Calculated properties

## SrSiF6 [Fm-3m, cubic]
HSE06 results
theoretical direct gap E_g^dir: 9.36 eV
theoretical E_gap with SO coupling: 9.35 eV

## trigonal LiNbO3
HSE06 results
theoretical direct gap E_g^dir: 5.18 eV
ρ: 4.66 g/cm3
formation energy ΔE_cp relative to the most competing phases: -27 meV atom⁻¹
measured: smallest direct gap = 3.8 eV (single crystal, optical absorption), density = 4.65 g/cm³ (trigonal)

## monoclinic Ag2CO3
HSE06 results
theoretical direct gap E_g^dir: 2.67 eV
theoretical E_gap with SO coupling: 1.89 eV
measured: band gap = 2.5 eV (monoclinic)

## CsHg(NO3)Br2 [P63/mmc]
HSE06 results
theoretical direct gap E_g^dir: 4.35 eV

## matlockite-type SrClF [P4/nmm, tetragonal]
HSE06 results
theoretical direct gap E_g^dir: 7.37 eV
theoretical E_gap with SO coupling: 7.32 eV
ρ: 3.93 g/cm3
formation energy ΔE_cp relative to the most competing phases: -34 meV atom⁻¹

## ZnInON [Pca21, orthorhombic]
HSE06 results
theoretical direct gap E_g^dir: 1.34 eV
theoretical E_gap with SO coupling: 1.33 eV

## HgGaSbTe [R3m, rhombohedral]
r2SCANh results
theoretical direct gap E_g^dir: 0.27 eV
ρ: 6.83 g/cm3
formation energy ΔE_cp relative to the most competing phases: 9 meV atom⁻¹

## RaAl2O4 [P6322, hexagonal]
HSE06 results
theoretical direct gap E_g^dir: 5.54 eV

## HfGeTe3 [Pnma, orthorhombic]
HSE06 results
theoretical direct gap E_g^dir: 0.54 eV
theoretical E_gap with SO coupling: 0.36 eV
ρ: 6.22 g/cm3
formation energy ΔE_cp relative to the most competing phases: 27 meV atom⁻¹

## Cs2SnTe4 [Pnma, orthorhombic]
HSE06 results
theoretical direct gap E_g^dir: 1.25 eV

## Ag4Hg3Sn2Se9 [P1, triclinic]
HSE06 results
theoretical direct gap E_g^dir: 0.62 eV
theoretical E_gap with SO coupling: 0.54 eV

## ZnSO4 [F-43m, cubic]
HSE06 results
theoretical direct gap E_g^dir: 6.55 eV